We ran PBEsol on rhombohedral cadmium indium bismuth telluride CdInBiTe [R3m] and found that its lowest optical phonon at the zone centre (negative if imaginary) is 24.32 cm⁻¹. We ran r2SCAN on rhombohedral cadmium mercury sulfide CdHg3S4 [R3m] (P = 0.5 GPa) and found that its lowest optical phonon at the zone centre (negative if imaginary) is 19.26 cm⁻¹. We ran PBEsol on LaMo2Ge2C [P4/mmm] and found that its lowest optical phonon at the zone centre (negative if imaginary) is 121.8 cm⁻¹. We ran PET-MAD-S 1.6 (machine-learned potential) on Cu2HgSnTe4 [I-42m] (+2.25% biaxial strain in the (001) plane, other dimensions held) and found that its lowest optical phonon at the zone centre (negative if imaginary) is 42.84 cm⁻¹. When orthorhombic scandium vanadium oxide ScVO4 [Cmcm] is calculated with r2SCAN, the lowest optical phonon at the zone centre (negative if imaginary) is 141.6 cm⁻¹, the mean electronic relative permittivity is 4.125 and the long-wavelength refractive index (mean over directions) is 2.031. We ran PBEsol on hexagonal NaBrF2 [P63/mmc] and found that its lowest optical phonon at the zone centre (negative if imaginary) is -39.48 cm⁻¹, its mean electronic relative permittivity is 2.443 and its long-wavelength refractive index (mean over directions) is 1.563. We ran PBEsol on ZrTaNb2N4 [Pmm2] and found that its lowest optical phonon at the zone centre (negative if imaginary) is 143.5 cm⁻¹, its electron-phonon coupling constant λ is 0.402 and its electrons' mean free path at 300 K is 6.461 nm. When cubic zinc hafnium oxide Zn6HfO8 [Fm-3m] is calculated with PBEsol+U, the lowest optical phonon at the zone centre (negative if imaginary) is 51.59 cm⁻¹, the mean electronic relative permittivity is 4.983, the long-wavelength refractive index (mean over directions) is 2.232 and the birefringence (extraordinary less ordinary index) is 0.000. We ran MACE-MPA-0 (machine-learned potential) on MgGeP2 [I-42d] (+1.5% shear strain between [100] and [001]) and found that its lowest optical phonon at the zone centre (negative if imaginary) is 104.9 cm⁻¹. When orthorhombic Co-Rh-Zn compound CoRh2Zn [Cmmm] (constrained to the IrRh2Zn lattice) is calculated with HSE06 (remark: doubtful), the lowest optical phonon at the zone centre (negative if imaginary) is 95.90 cm⁻¹. We ran r2SCAN on tetragonal Ni5SiAs [P4/mmm] (-0.5% [001] uniaxial strain) and found that its lowest optical phonon at the zone centre (negative if imaginary) is 149.0 cm⁻¹. We ran HSE06+D3(BJ) on orthorhombic bismuth indium sulfide BiInS3 [Cmc21] and found that its lowest optical phonon at the zone centre (negative if imaginary) is 26.41 cm⁻¹.